Simulation summary

## AlSe (space group P63/mmc)
rev-vdW-DF2 results
cell volume per atom: 25.1 Å³/atom